Computed values

* amorphous InGaZnO₄ surface at a coverage of 6.9 OH per nm², surface O atom (bonded to Ga and In; 2.8 Å below the adsorbate-free surface's top heavy atom) beside the adsorbed product of the step O-H* + O-AlMe(OiPr)* → (O)2Al(OiPr)* + CH4 (earlier: AlMe2(OiPr) monomer binds at O-H and loses Me as CH4), at a coverage of 0.86/nm²: r2SCAN ΔSCF on r2SCAN+rVV10 geometries (remark: its lab check passed, but had no case like this; one small patch, and a learned potential made the glass; the surface is metastable, as it has a lower form; the product may have lower forms) core-level O 1s binding energy (from the vacuum level of the adsorbate-free surface, calibrated to one measured line) 534.23 eV, core-level O 1s binding-energy shift (relative to the substrate's own line) -0.32 eV, initial-state part of the O 1s shift (relative to the substrate's own line) -0.37 eV, final-state (screening) part of the O 1s shift (relative to the substrate's own line) 0.05 eV
* hydroxylated m-HfO₂(1̄11) with terminal and bridging OH coverages of 2.3 and 2.3 nm⁻², surface O atom (bonded to 3 Hf, and to S of the adsorbate; 1.0 Å below the adsorbate-free surface's top heavy atom) beside intact adsorbed SO2, at a coverage of 0.76/nm²: HSE06 ΔSCF on r2SCAN+rVV10 geometries (remark: its lab check passed, but had no case like this) core-level O 1s binding energy (from the vacuum level of the adsorbate-free surface, calibrated to one measured line) 537.07 eV, core-level O 1s binding-energy shift (relative to the substrate's own line) 1.87 eV
* O-terminated TiN(111) (1 ML of O on the sites of the next N layer, with H on one third of the O atoms), surface O atom (bonded to 3 Ti; accepting an H bond from N; 0.1 Å below the adsorbate-free surface's top heavy atom; one of 3 alike) beside reacted Hf(NEtMe)4 (turned into C12H35HfN4 (with H3 from the slab, on O)), at a coverage of 0.62/nm²: RPBE ΔSCF on r2SCAN+rVV10 geometries (remark: its lab check passed, but had no case like this; an idealized termination; other products may be lower; the hole is probably overscreened in this small cell) core-level O 1s binding energy (from the Fermi level, calibrated to one measured line) 530.32 eV
* α-cristobalite SiO2(101) with 4.9 single silanols per nm², surface O atom (bonded to H and Si, and to Ni of the adsorbate; donating an H bond to O; 0.1 Å below the adsorbate-free surface's top heavy atom) beside the adsorbed product of the step O-Ni(acac)* + N2H4 → O-Ni(NHNH2)* + Hacac (earlier: Ni(acac)2 binds at O-H and loses acac as Hacac), coverage 0.61 per nm²: PBEsol ΔSCF on r2SCAN+rVV10 geometries (remark: its lab check passed, but had no case like this; the product may have lower forms) core-level O 1s binding energy (from the vacuum level of the adsorbate-free surface, calibrated to one measured line) 539.38 eV, core-level O 1s binding-energy shift (relative to the substrate's own line) 1.44 eV
* clean (111) surface of aluminum, O atom (bonded to 3 Al of the surface) of reacted RuO4 (split into O3Ru (on Al) and O (on Al)), at a coverage of 0.91/nm²: r2SCAN ΔSCF on r2SCAN+rVV10 geometries (remark: its lab check passed, but had no case like this; other products may be lower) core-level O 1s binding energy (from the Fermi level, calibrated to one measured line) 531.11 eV
* hydroxylated α-Al2O3(0001), with 15.3 bridging OH per nm², surface O atom (bonded to 2 Al, and to N of the adsorbate; accepting an H bond from O; level with the adsorbate-free surface's top heavy atom) beside reacted atomic N (turned into NH (with H from the slab, on O)), coverage 0.73 per nm²: r2SCAN ΔSCF on r2SCAN+rVV10 geometries (remark: its lab check passed, but had no case like this; other products may be lower) core-level O 1s binding energy (from the vacuum level of the adsorbate-free surface, calibrated to one measured line) 536.60 eV, core-level O 1s binding-energy shift (relative to the substrate's own line) 2.36 eV, initial-state part of the O 1s shift (relative to the substrate's own line) 1.94 eV, final-state (screening) part of the O 1s shift (relative to the substrate's own line) 0.42 eV
* Si₀.₅Ge₀.₅(100) with every Si–Ge dimer saturated by OH (on Si) and H (on Ge), adjacent dimers in a row oppositely oriented, surface O atom (bonded to Si, and to Al of the adsorbate; level with the adsorbate-free surface's top heavy atom) beside the adsorbed product of the step O-H* + AlMe3 → O-AlMe2* + CH4, at a coverage of 0.82/nm²: r2SCAN ΔSCF on r2SCAN+rVV10 geometries (remark: its lab check passed, but had no case like this; one random arrangement of the alloy; the product may have lower forms) core-level O 1s binding energy (from the vacuum level of the adsorbate-free surface, calibrated to one measured line) 535.38 eV
* bare (101) surface of anatase TiO₂, surface O atom (bonded to O and 2 Ti; 1.8 Å below the adsorbate-free surface's top heavy atom; one of 2 alike) beside reacted XeF2 (split into Xe (with no bond to the surface) and 2 × F (on Ti)), at a coverage of 0.86/nm²: PBEsol ΔSCF on r2SCAN+rVV10 geometries (remark: its lab check passed, but had no case like this; other products may be lower; less sure, as electrons probably drifted into a level that the hole pulls down) core-level O 1s binding energy (from the vacuum level of the adsorbate-free surface, calibrated to one measured line) 538.01 eV, core-level O 1s binding-energy shift (relative to the substrate's own line) 2.34 eV
* bare, distorted (100) surface of cubic TaN, O atom (bonded to O, and to Ta of the surface; one of 2 alike) of intact adsorbed O3, at a coverage of 0.65/nm²: r2SCAN ΔSCF on r2SCAN+rVV10 geometries (remark: its lab check passed, but had no case like this; the thin slab distorts; the surface is metastable, as it has a lower form; the slab is probably too thin, so it may be 0.4 eV off; at best metastable, as a reacted form is lower) core-level O 1s binding energy (from the Fermi level, calibrated to one measured line) 531.28 eV
* fluorinated wurtzite ZnO(101̄0) (F coverage 11.9 nm⁻²), O atom (in C5H7O2; bonded to C, and to Zn of the surface; accepting an H bond from O) of reacted acetylacetone (enol) (split into C5H7O2 (on Zn) and H (on O)), at a coverage of 0.75/nm²: PBEsol ΔSCF on r2SCAN+rVV10 geometries (remark: its lab check passed, but had no case like this; the surface is metastable, as it has a lower form; other products may be lower) core-level O 1s binding energy (from the vacuum level of the adsorbate-free surface, calibrated to one measured line) 537.94 eV, core-level O 1s binding-energy shift (relative to the substrate's own line) 0.75 eV
* Ru(0001)-(1×1)-H with H in all fcc hollows, O atom (in C8H21HfO4; bonded to C and Hf; O-C 1.40 Å, O-Hf 1.91 Å) of reacted Hf(OEt)4 (turned into C8H21HfO4 (with H from the slab, on Ru)), at a coverage of 0.63/nm²: r2SCAN ΔSCF on r2SCAN+rVV10 geometries (remark: its lab check passed, but had no case like this; other products may be lower) core-level O 1s binding energy (from the Fermi level, calibrated to one measured line) 530.79 eV
* bixbyite-phase Y₂O₃(111) after hydroxylation, with 3.1 OH/nm² in bridging positions, O atom (in ClMoO2; bonded to Mo) of reacted MoO2Cl2 (split into ClMoO2 (on O and Y) and Cl (on Y)), at a coverage of 0.52/nm²: PBEsol ΔSCF on r2SCAN+rVV10 geometries (remark: its lab check passed, but had no case like this; other products may be lower) core-level O 1s binding energy (from the vacuum level of the adsorbate-free surface, calibrated to one measured line) 534.75 eV, core-level O 1s binding-energy shift (relative to the substrate's own line) 1.60 eV
* 0.25 ML O(fcc)/Ir(111)-(2×2), surface O atom (bonded to Ir, and to Mo of the adsorbate; 0.9 Å above the adsorbate-free surface's top heavy atom) beside reacted MoCl5 (split into Cl4Mo (on Ir and O) and Cl (on Ir)), at a coverage of 0.98/nm²: PBEsol ΔSCF on r2SCAN+rVV10 geometries (remark: its lab check passed, but had no case like this; other products may be lower) core-level O 1s binding energy (from the Fermi level, calibrated to one measured line) 530.49 eV
* bare Cu(111), O atom (in CO; bonded to C) of the adsorbed product of the step CoCp(CO)2 → Co(C5H5)(CO)* + CO*, coverage 1.14 per nm²: PBEsol ΔSCF on r2SCAN+rVV10 geometries (remark: its lab check passed, but had no case like this; not fully relaxed in its magnetic state; the product may have lower forms) core-level O 1s binding energy (from the Fermi level, calibrated to one measured line) 531.48 eV
* bare (111) surface of cubic bixbyite In₂O₃, surface O atom (bonded to 3 In, and to Si of the adsorbate; 0.2 Å above the adsorbate-free surface's top heavy atom) beside reacted SiH2Cl2 (split into ClH2Si (on O) and Cl (on In)), at a coverage of 0.56/nm²: r2SCAN ΔSCF on r2SCAN+rVV10 geometries (remark: its lab check passed, but had no case like this; other products may be lower) core-level O 1s binding energy (from the vacuum level of the adsorbate-free surface, calibrated to one measured line) 536.73 eV, core-level O 1s binding-energy shift (relative to the substrate's own line) 1.79 eV, initial-state part of the O 1s shift (relative to the substrate's own line) 0.97 eV, final-state (screening) part of the O 1s shift (relative to the substrate's own line) 0.82 eV
* bare β-Ga₂O₃ (010) surface, surface O atom (bonded to 2 Ga, and to Mo of the adsorbate; 0.2 Å below the adsorbate-free surface's top heavy atom) beside reacted MoF6 (split into F4Mo (on Ga and O) and 2 × F (on Ga)), at a coverage of 0.73/nm²: HSE06 ΔSCF on r2SCAN+rVV10 geometries (remark: its lab check passed, but had no case like this; the surface is metastable, as it has a lower form; other products may be lower; less sure, as electrons probably drifted into a level that the hole pulls down) core-level O 1s binding energy (from the vacuum level of the adsorbate-free surface, calibrated to one measured line) 537.84 eV, core-level O 1s binding-energy shift (relative to the substrate's own line) 1.55 eV